{"compound": "GeTh", "space_group": "Cmcm, orthorhombic", "method": "r²SCAN", "E_f [eV atom⁻¹]": -0.84}
{"compound": "Cu3SeI2", "space_group": "Imm2", "method": "r²SCAN", "V/N [A^3/atom]": 24.8}
{"compound": "B6CP6Si", "space_group": "R3m, rhombohedral", "method": "r2SCAN+rVV10, Reuss's bound at 300 K", "r2SCAN-calculated K_Reuss at room temperature [GPa]": 171.4}
{"compound": "BeMgSe2", "space_group": "Pna21, orthorhombic", "system": "(210)-oriented surface", "method": "r2SCAN+rVV10", "surface energy γ [J/m²]": 0.57}
{"compound": "CuLiNa2Te2", "space_group": "P-4m2, tetragonal", "method": "HSEsol", "calculated band-gap energy [eV]": 2.12}
{"compound": "Ga16SbY7", "space_group": "Amm2, orthorhombic", "method": "r²SCAN", "theoretical density [g/cm^3]": 6.09, "decomposition energy (negative if stable) [meV/atom]": 76, "cohesive energy [eV atom⁻¹]": 3.83, "DOS at E_F [per eV per atom]": 0.40}
{"compound": "ZnGa2GeAsP3", "space_group": "P212121", "method": "r²SCAN", "bulk modulus B_0 [GPa]": 82}
{"compound": "Cu3P6Si3Sn2", "space_group": "I-43m, cubic", "method": "HSE06", "calculated band-gap energy [eV]": 0.53}
{"compound": "orthorhombic O12P2WZr2", "method": "HSE06", "calculated band-gap energy [eV]": 5.29}
{"compound": "BiInS5Sr2", "space_group": "Cmc21, orthorhombic", "method": "r2SCAN+rVV10", "V/N [A^3/atom]": 24.9}
{"compound": "Cs4Se3Zn", "space_group": "Pnma, orthorhombic", "method": "r2SCAN+rVV10", "magnetic moment per atom [μB/atom]": 0.00}
{"compound": "Ca3NaSi8", "space_group": "R-3m, rhombohedral", "method": "r²SCAN", "V/N [A^3/atom]": 22.4}